r²SCAN run on GaGeO3 in P-31m finished: calculated least direct gap = 3.03 eV
HSE06 run on AgGaTeSe in Cc finished: calculated least direct gap = 1.29 eV
HSE06 run on SrP6N12H4 in Cmce finished: calculated least direct gap = 6.20 eV
HSE06 run on RbGdZnO3 in Cmcm finished: calculated least direct gap = 4.40 eV, calculated band gap with spin-orbit coupling = 4.23 eV
HSE06 run on InAsSe in Cmc21 finished: calculated least direct gap = 1.71 eV
HSE06 run on Cu3Nb7O19 in P63/m finished: calculated least direct gap = 1.89 eV, calculated band gap with spin-orbit coupling = 1.71 eV
HSE06 run on CuAu-ordered Ga0.5Al0.5As in P-4m2 finished: calculated least direct gap = 1.97 eV
HSE06 run on MgCoF6 in R-3 finished: calculated least direct gap = 3.10 eV